Calculated properties

Formula	Symmetry	System	Functional	Calculated band gap [eV]
La10OSe14	I41/acd, no. 142	r2SCAN+rVV10 optimized structure	r2SCANh	2.42